Computed values

Crystal, Symmetry, System, Method, Remark, Result
bare GaN(10-10), -, "etch step PF3(g) → F (on 1 Ga) + PF2 (on 1 Ga and 1 N), with the surface's Ga-N formed, and Ga-N parted (PF3 breaking its P-F bond), 0.99 nm² cell", r²SCAN+rVV10, not checked against measurements; the adsorbed state is a chemically bound adduct; the path starts from an adduct, pre-reaction adsorption energy (negative = favorable) -0.79 eV
"Ge(111), with one H on each top Ge atom", -, "etch step (*Ge)GeF3 + HF(g) + NH3(g) → *GeH + GeF4(g) + NH3(g) (HF breaking the last Ge-Ge back bond, with NH3 as the proton's relay; once the site has reacted with 2 HF), 1.25 nm² cell", HSE06-D3(BJ)//r²SCAN+rVV10 with a ωB97M-V cluster correction, r2SCAN+rVV10 missed its lab check on barriers; a higher saddle may lie on the way; a lower path may exist; may include the relief of strain in an etched pit; the saddle covers only a later part of the step; the saddle covers only part of the step, transition-state energy relative to the adsorbed products 0.86 eV
zinc-blende GaAs, F-43m, "Sn on Ga's site next to a vacancy of Ga, charge -1, spin 1/2, about C1 symmetry, nucleus: Sn with 4 As at 2.58 to 2.61 Å, part of the defect, 4.6 Å from the atom with the most spin", HSE, "probably depends on the cell's size; sensitive to the k-mesh; rough, as it's sensitive to the k-mesh; the isotropic part lacks core polarization", Fermi contact term of the ¹¹⁹Sn hyperfine interaction 11.1 MHz; A_dip(¹¹⁹Sn) (A∥ = A_iso + 2A_dip) -0.84 MHz
adsorbed CH2CHCHCH on Al-terminated Ni2Al3(10-11), -, -, RPBE//rev-vdW-DF2, the same calculation in rev-vdW-DF2 missed its lab check, formation energy referenced to gas-phase CH4 and H2 4.27 eV
rutile SnO2, P42/mnm, "Cu_Sn center, total spin moment of 2 μB in the -1 charge state and 1 μB in the -2 charge state", HSE, such values missed their lab check, "spectral width of the emission at T = 0 K (h⁺ capture, initial q = -2) 0.50 eV"
O vacancy near the interface of an amorphous Al2O3 layer on a WSe2 monolayer, -, "layer: amorphous Al2O3, distance from interface 2: 2.1 Å, bonded atoms: 3 Al", HISS, one site in one model; one charge is only metastable; the same calculation in HSE06 missed its lab check, "trap energy above the valence band of 1L WSe2, +1/0 transition -0.22 eV"
Rh(EtCp)(chd) adsorbed on Rh(211) precovered with 11.2 H per nm², -, "1.78 nm² cell, chd: 1,3-cyclohexadiene", r²SCAN+rVV10//rev-vdW-DF2, the same calculation in rev-vdW-DF2 missed its lab check on clean surfaces; the slab's lower magnetic state isn't used, ΔE_ads (negative for stable adsorption) -3.58 eV
gaseous Hf(GeH3)(NMe2)3⁻, -, "doublet, anion of: tris(dimethylamido)(germyl)hafnium", ωB97X-D3(BJ), the ion is at best metastable, zero-point vibrational energy (ZPVE) 7.179 eV
wurtzite AlN, P63mc, "Mg on Al's site next to interstitial H, net spin 0 μB at charge 0 and 1 μB at charge -1, in a metastable form at charge -1", DD-r²SCAN, "one charge is never the lowest (negative U); one vibration describes it poorly; such barriers missed their lab check, and real ones can be far lower", "classical thermal barrier for electron capture from the 1D configuration-coordinate model, starting charge state 0 0.31 eV"
o-Hf0.5Zr0.5O2(100) on a-SiO2, -, Hf atom (bonded to 6 O at 1.94 to 2.54 Å and 1 H at 2.10 Å; bonded to the added H; 1.3 Å into the orthorhombic Hf0.5Zr0.5O2 from the interface) at an O vacancy with added H (charge -1; 0.3 Å into the amorphous SiO2 from the interface) in a stack, HSE06 ΔSCF, atoms' shifts narrowly missed their lab check; one small model of the interface; the alloy is an ordered stand-in; atoms move off their sites; the frozen core made Hf's shifts 21% too large in test molecules, Hf 4f core-level shift (CLS) referenced to the same atom in the defect-free cell -0.65 eV
amorphous In-Ga-O with In:Ga = 1:5, -, "13 non-hydroxyl O atoms (those within 4 Å of the defect) at interstitial H (charge +1; as a hydroxyl; nearest metals Ga at 2.5 Å, Ga at 2.6 Å, In at 2.7 Å, Ga at 3.2 Å and Ga at 3.4 Å)", r²SCAN, "not checked against measurements; a learned potential made the glass; includes a lasting rearrangement of the glass; without the cell's charged background, about 0.2 eV higher per unit of positive charge", "average O 1s XPS binding-energy shift (initial-state approximation, referenced to the same atoms without the defect) 0.06 eV"
perovskite phase of LaLuO3, -, "coherently strained (111) film, biaxial ε_∥ = +2%, P21/c symmetry, referred to pseudocubic axes with c ≥ b ≥ a", PBEsol on r²SCAN+rVV10 geometries, not checked against measurements, "avg. O Born effective charge (BEC, aa component) -2.71 e; average Born dynamical charge of O along b -2.71 e; Born effective charge along c averaged over all O ions -2.52 e"
one O atom interacting with a free-standing 1H-MoS2 monolayer containing one V_S on its top face, -, -, transition-state theory on RPBE-D3(0) on r²SCAN+rVV10 geometries, "not checked against measurements; bonds of the sheet break open; the guest pulls one of the sheet's atoms from its place; assumes that the spin changes freely; rough, by a factor of ten or more; no tunnelling", "log10 of the hopping rate through the sheet in s⁻¹ from the landing site of a guest approaching from above, 25 °C -90.8; log10 of the hopping rate through the sheet in s⁻¹ from the landing site of a guest approaching from above, 400 °C -33.0"
amorphous Si:H at 10 at.% H concentration (cell composition H12Si108), -, "one Xe atom, at one cell's bottleneck, in a ring of 11 Si atoms, centred 2.19 Å from the nearest atom of the undisturbed glass, closest contact Xe to Si 2.90 Å", r²SCAN on r²SCAN+rVV10 geometries, not checked against measurements; a learned potential made the glass; bonds of the glass change; a lower path may be missing, "permeation barrier (highest point on the lowest-barrier path through the glass, relative to the free gas) 6.58 eV; diffusion barrier (highest point on the lowest-barrier path through the glass, relative to the lowest-energy site) 6.21 eV"
α-quartz SiO2(0001) carrying 9.7 F per nm², -, "etch step (*O)2SiF2 + Cl2(g) → (*O)SiClF2 + *OCl (Cl2 breaking the Si-O back bond), 1.44 nm^2 surface supercell", r²SCAN+rVV10, -, TS Bader partial charge on the reacting O atom -1.22 e; TS Bader partial charge on the reacting Si atom 3.31 e
monolayer Al2Se3 in the α-In2Se3 structure, -, "polar start, lower cation fourfold and upper cation sixfold coordinated, relaxed", GGA-PBEsol, not checked against measurements; another form is lower than the polar one, "absolute VBM position (referenced to the vacuum above) -6.457 eV; E_C − E_vac,top -4.904 eV"
reaction Ru(cymene)(chd)(g) + 23/2 O3(g) → Ru(s) + 16 CO2(g) + 17/2 H2(g) + 5/2 H2O(g), -, "chd: 1,3-cyclohexadiene, cymene: p-cymene", r²SCAN+rVV10//rev-vdW-DF2, "this method missed its lab check, putting depositions too far uphill", "ΔE_elec of reaction -87.13 eV; free energy change of the reaction at 200 °C, 1 bar of each gas -97.21 eV; free energy change of the reaction at 300 °C, 1 bar of each gas -99.09 eV; free energy change of the reaction at 400 °C, 1 bar of each gas -100.97 eV"
cubic Y2O3, Ia-3, "N on O's site next to Si on Y's site, charge +3, C1 symmetry, local vibrational mode: the 3rd highest of 5", PBEsol at r²SCAN's lattice, "its lab check passed, but had no case like this", harmonic wavenumber ν̃ 824 cm-1
clean Cu(111) surface, -, "Ni atom (in C3NiO3; bonded to 3 C, and to 3 Cu of the surface) of the adsorbed product of the step Ni(CO)4 → Ni(CO)3* + CO*, surface coverage 1.14 nm⁻²", r²SCAN ΔSCF on r²SCAN+rVV10 geometries, not checked against measurements; the product may have lower forms; less sure for a transition metal in a compound, "work-function-corrected Ni 2p3/2 binding energy shift vs. Ni with 4 bonded C neighbours in Ni(CO)4 vapour (Φ of the adsorbate-free surface added) -2.80 eV; initial-state Ni 2p3/2 binding energy shift (vs. Ni bound to 4 C in gaseous Ni(CO)4, work function of the adsorbate-free surface added) -0.30 eV; final-state (FS) term of the Ni 2p3/2 CLS (ref. Ni bound to 4 C in Ni(CO)4 gas, adsorbate-free surface WF added) -2.50 eV"
bare Ir(111), -, "intact adsorbed Al(NMe2)3, coverage 0.98 per nm²", r²SCAN on r²SCAN+rVV10 geometries, -, work function of the adsorbate-covered surface 4.24 eV
one O atom on free-standing graphene with a divacancy whose 4 rim atoms each carry one H, -, -, RPBE-D3(0) on r²SCAN+rVV10 geometries, "r2SCAN+rVV10 missed the one such barrier measured; partly strain, at r2SCAN+rVV10's lattice constant", "transition-state energy E_TS for penetration (isolated-atom reference) -1.66 eV; energy at the through-sheet transition state with respect to half an O2 molecule 1.22 eV; energy relative to an adatom on the pristine sheet, at the transition state for passing through 0.16 eV"
HfZrO4, Pc, "Ga on Hf's site next to W on Hf's site, polar orthorhombic phase, Hf and Zr in alternate (001) planes, charge 0, spin 1/2, about C1 symmetry, nucleus: Ga with 6 O at 1.93 to 2.25 Å, part of the defect, 3.71 Å from the atom with the most spin", PBEsol on HSE06 geometries, the isotropic part lacks core polarization, isotropic hf interaction constant a of ⁶⁹Ga -0.53 MHz; dipolar hyperfine coupling T(⁶⁹Ga) (A∥ = A_iso + 2T) 0.31 MHz
amorphous In-Ga-Zn oxide (In:Ga:Zn = 2:1:3), -, "Zn atom (bonded to 3 O; 3.95 Å from the defect) at an O vacancy with one H 2.2 Å away (charge -1; as H on metal; the missing O was bonded to 1 Ga and 2 Zn; the metals nearest to the vacant site are In at 1.6 Å, In at 1.8 Å, Ga at 2.5 Å, Zn at 2.6 Å and Zn at 3.2 Å)", HSE06 on r²SCAN geometries, "such values missed their lab check; a learned potential made the glass; the structure isn't a minimum in HSE06; metals trap two of the electrons, and in HSE06 such forms are almost never as stable as charge +1; includes a lasting rearrangement of the glass", ⁶⁷Zn quadrupole coupling constant (C_Q) 51.3 MHz
"substitutional indium (In_Si) near the interface in an amorphous SiO2-on-InGaZnO4 stack, both layers amorphous", -, "layer: amorphous SiO2, distance from interface 1: 2.1 Å, bonded atoms: 4 O", HSE, one site in one model; includes a wider rearrangement of the stack; involves a charge at which the stack's own anions bond to each other; not converged with the cell's size; its depth differs with its charge; this method missed its lab check, "(+1/-1) charge transition level above the a-InGaZnO4 VBM 1.36 eV; E_c − E(+1/-1), amorphous InGaZnO4 1.26 eV; (+1/-1) charge transition level above the a-SiO2 VBM 1.88 eV; E_c − E(+1/-1), amorphous SiO2 5.59 eV"